Computed values

r2SCAN+rVV10 gives a free-standing (010) film of 6 cation layers cut from brookite (Pbca) TiO2 (indexed on a 9.2 × 5.4 × 5.1 Å cell, with 2 HF taken up on each face per 47 Å² cell) (remark: not checked against measurements; sensitive to the arrangement of H) a ⟨q_Bader⟩ of cations in cation layer 1 (numbered from the higher-E_vac side) of 2.34 e, a ⟨q_Bader⟩ of cations in cation layer 2 (numbered from the higher-E_vac side) of 2.34 e, a ⟨q_Bader⟩ of cations in cation layer 3 (numbered from the higher-E_vac side) of 2.35 e, a ⟨q_Bader⟩ of cations in cation layer 4 (numbered from the higher-E_vac side) of 2.35 e, a ⟨q_Bader⟩ of cations in cation layer 5 (numbered from the higher-E_vac side) of 2.34 e and a ⟨q_Bader⟩ of cations in cation layer 6 (numbered from the higher-E_vac side) of 2.34 e. r2SCAN+rVV10 predicts that a free-standing Hf0.5Zr0.5O2 slab (parent phase: tetragonal P42/nmc, orientation: (100), cation layers: 8) (indexed with a = 3.6 Å, b = 3.6 Å, c = 5.2 Å, Hf and Zr on alternating planes, each surface with 1 added O in peroxide form per 37 Å²) (remark: not checked against measurements; it may have no barrier to the lower form; only metastable) has a ⟨q_Bader⟩ of cations in cation layer 1 (numbered from the higher-E_vac side) of 2.60 e, a ⟨q_Bader⟩ of cations in cation layer 2 (numbered from the higher-E_vac side) of 2.65 e, a ⟨q_Bader⟩ of cations in cation layer 3 (numbered from the higher-E_vac side) of 2.68 e, a ⟨q_Bader⟩ of cations in cation layer 4 (numbered from the higher-E_vac side) of 2.69 e, a ⟨q_Bader⟩ of cations in cation layer 5 (numbered from the higher-E_vac side) of 2.68 e and a ⟨q_Bader⟩ of cations in cation layer 6 (numbered from the higher-E_vac side) of 2.68 e.